Computed values

* decomposition of surface-bound HCOOH to surface-bound COOH and H on Mo(110) with 5.3 coadsorbed Cl atoms per nm², supercell area of 1.12 nm²: r2SCAN+rVV10//rev-vdW-DF2 (remark: the same calculation in rev-vdW-DF2 missed its lab check on clean surfaces' barriers; the barrier may be too high, as the path starts above the reactants' lowest state; the layer rearranges into a higher form than its reference, and a lower one may exist) reverse barrier referenced to the products adsorbed separately 1.00 eV, coverage-induced shift of the transition-state energy from its clean-surface value, both relative to the gas phase 0.59 eV
* dissociation step Rh(CO)$_4$(ad) → Rh(CO)$_3$(ad) + CO(ad) on Rh(111) precovered with 4.0 × 10¹⁴ CO/cm², supercell area of 1.01 nm²: RPBE//rev-vdW-DF2 reverse barrier referenced to the products adsorbed separately 0.26 eV
* NH$_3$(ads) → NH$_2$(ads) + H(ads) on Ru(0001) at a NH precoverage of 5.9 nm⁻², supercell area of 1.02 nm²: r2SCAN+rVV10//rev-vdW-DF2 (remark: the same calculation in rev-vdW-DF2 missed its lab check on clean surfaces' barriers; the layer rearranges into a lower form than its reference) reverse barrier referenced to the products adsorbed separately 1.40 eV